Calculated properties

r2SCAN gives Ca2PN3 (space group Cmce, no. 64) a bulk modulus of 130 GPa.
PBEsol predicts that ThNb2C3 (space group Immm, no. 71) has a bulk modulus of 229 GPa.
r2SCAN predicts that Lu2O2S (space group P6_3/mmc, no. 194) has a bulk modulus of 138 GPa.
r2SCAN predicts that Sc6Ti20WC26 (space group Fm-3m, no. 225) has a bulk modulus of 232 GPa.
r²SCAN+rVV10 predicts that Na3ErI6 (space group C2) has a bulk modulus of 13 GPa.
r²SCAN+rVV10 gives ZnHfN2 (space group P3m1, no. 156) a bulk modulus of 208 GPa.
r²SCAN+U+rVV10 gives FeAsO4 (space group Pnma, no. 62) a bulk modulus of 59 GPa.
r2SCAN predicts that Li5BeVSiO8 (space group P-42m) has a bulk modulus of 103 GPa.
r²SCAN+rVV10 gives CsLaZnTe3 (space group Cmcm, no. 63) a bulk modulus of 20 GPa.
r2SCAN predicts that Zr4C3H2 (space group R-3m, no. 166) has a bulk modulus of 201 GPa.
r2SCAN predicts that TiSi31 (space group I-43m) has a bulk modulus of 93 GPa.
In experiments on V2O5 (Pmmn), the bulk modulus is 50 GPa. r²SCAN+rVV10 gives ζ-V2O5 a bulk modulus of 70 GPa.
r2SCAN gives Pd2AuGe (space group Pnma, no. 62) a bulk modulus of 137 GPa.
r²SCAN+rVV10 gives RbGa2Al5O2N6 (space group I-4m2) a bulk modulus of 157 GPa.
r2SCAN predicts that FeNiGa (space group F-43m, no. 216) has a bulk modulus of 139 GPa.
PBEsol predicts that CsRh4Ge3 (space group P4/mmm) has a bulk modulus of 55 GPa.
r²SCAN+rVV10 gives Cd2Hf3S8 (space group P4_332, no. 212) a bulk modulus of 52 GPa.
PBEsol predicts that half-Heusler TiNiGe (space group F-43m) has a bulk modulus of 161 GPa.
r2SCAN gives Nb3Ni4P4S4 (space group R3m, no. 160) a bulk modulus of 51 GPa.
r²SCAN+D4 gives schmitterite (UTeO5) a bulk modulus of 43 GPa.
r2SCAN predicts that HfMoSi (space group Pnma, no. 62) has a bulk modulus of 197 GPa.
r2SCAN predicts that ordered In0.25Al0.75Sb (space group Pmn2_1, no. 31) has a bulk modulus of 53 GPa.
r²SCAN+rVV10 predicts that LaBi5Sb2S12 (space group P21/m) has a bulk modulus of 37 GPa.
r2SCAN predicts that K3ZnH5 (space group I4/mcm, no. 140) has a bulk modulus of 18 GPa.
r2SCAN predicts that MgSnO3 (space group P-31c, no. 163) has a bulk modulus of 144 GPa.
r2SCAN predicts that Y3Sc2Ga3O12 (space group P31m, no. 157) has a bulk modulus of 176 GPa.
r2SCAN gives NaAgZnGeO4 (space group I-4) a bulk modulus of 90 GPa.
r2SCAN gives InAl2F9 (space group P321, no. 150) a bulk modulus of 27 GPa.
r2SCAN predicts that CaTi2O5 (space group Pmmn, no. 59) has a bulk modulus of 73 GPa.
r2SCAN gives ZrTi2N3 (space group P3_112, no. 151) a bulk modulus of 275 GPa.
r²SCAN+U predicts that La15Cu16PdO48 (space group Cm, no. 8) has a bulk modulus of 154 GPa.
r²SCAN+U gives LiMoO2 (space group Pmmn, no. 59) a bulk modulus of 114 GPa.